At the mBEEF level, the neutral Va_Pt defect in GaPtV [Cmcm, orthorhombic] (24-atom host supercell, chemical potentials taken from the elemental phases) (remark: doubtful: it includes the strain energy of another functional's geometry) shows a defect formation energy of 2.60 eV.
According to HSE, the neutral In_Sb defect (site 3 of 3) in AlAsIn3Sb3 [P3m1, trigonal] (32-atom host supercell, chemical potentials taken from the elemental phases) (remark: doubtful: it includes the strain energy of another functional's geometry) has a defect formation energy of 1.73 eV.
At the PET-MAD-S 1.6 (machine-learned potential) level, a neutral Pd-on-Pt antisite (7-fold site) in SrCa2Pt8Pd [C2/m] (36-atom cell, from the pure elements) shows a defect formation energy of 0.33 eV.
According to PBEsol+D3, the neutral Cu_i defect in HgS8Zn7 [Cm, monoclinic] (32-atom host supercell, chemical potentials taken from the elemental phases) (remark: doubtful: it includes the strain energy of another functional's geometry) has a defect formation energy of 2.14 eV.
At the PET-OMat-S (machine-learned potential) level, the neutral V_Na defect (site 1 of 2) in I6Na2SbTl [R3, rhombohedral] (30-atom host supercell, chemical potentials taken from the elemental phases) shows a defect formation energy of 2.80 eV.
At the vdW-DF-cx level, the neutral V_Zr defect in Hf3P4Zr [P3m1, trigonal] (32-atom host supercell, chemical potentials taken from the elemental phases) (remark: doubtful: it includes the strain energy of another functional's geometry) shows a defect formation energy of 4.16 eV.
According to r²SCAN, the neutral Sb_i defect in Hf2Sb3Zr3 [P63/mcm, hexagonal] (32-atom host supercell, chemical potentials taken from the elemental phases) has a defect formation energy of -1.27 eV.
At the r²SCAN level, the neutral Ru_i defect in Ca2Rh3RuSi4 [P-4m2, tetragonal] (30-atom host supercell, chemical potentials taken from the elemental phases) shows a defect formation energy of 1.76 eV.
At the rVV10 level, a neutral Ar interstitial in ZrVI6 [P-31m] (24-atom cell, from the pure elements) (remark: not the ground state) shows a defect formation energy of 1.48 eV.
At the HSE level, a neutral Te vacancy (next to 4 Zn) in HgZn3STe3 [Amm2] (32-atom cell, from the pure elements) shows a defect formation energy of 3.23 eV.
At the r²SCAN+SOC level, the neutral V_Ca defect in CaLaPt4 [F-43m, cubic] (24-atom host supercell, chemical potentials taken from the elemental phases) shows a defect formation energy of 1.70 eV.
At the HSE level, the neutral V_Zr defect (site 3 of 4) in CaO12Pb3Zr4 [P1, triclinic] (40-atom host supercell, chemical potentials taken from the elemental phases) shows a defect formation energy of 13.08 eV.